Computed values

Within DFT-PBEsol, MgInGe [F-43m] is found to have a formation energy of 0.00 eV per atom. Within WC, W2TaCN2 [P3m1, No. 156] (remark: doubtful: it includes the strain energy of another functional's geometry) is found to have a formation energy of -0.56 eV per atom. Within DFT-PBE, Ga2InN2Sb [Imm2, No. 44] is found to have a formation energy of -0.04 eV per atom. Al6GaAs7 [R3m, No. 160] was studied in DFT (r2SCAN) (remark: doubtful: it includes the strain energy of another functional's geometry), where its formation energy equals -0.60 eV per atom. PbBi2V2O9 [Cmc21] was studied in PBE+U, where its formation energy equals -2.00 eV per atom. SnAuLi2 [F-43m, No. 216] was studied in LAK, where its formation energy equals -0.46 eV per atom. Within PBE+U, Ni4SrBaO8 [Pmmn, No. 59] is found to have a formation energy of -1.60 eV per atom. Within DFT (LDA), Ga2Ag2TaSc [Pmc2_1, No. 26] (remark: doubtful: it includes the strain energy of another functional's geometry) is found to have a formation energy of -0.24 eV per atom. Within DFT (r2SCAN), Cd2Fe3Mn3 [P-6m2, No. 187] (remark: doubtful: it includes the strain energy of another functional's geometry) is found to have a formation energy of 0.52 eV per atom. Within DFT-PBEsol, TiF2 [Fm-3m] is found to have a formation energy of -2.71 eV per atom. Within DFT-PBE, a 2D form of Sn2Zr2Te3Se5 is found to have a formation energy of -0.66 eV per atom. WTi [P3m1, No. 156] was studied in DFT-PBEsol, where its formation energy equals 0.28 eV per atom.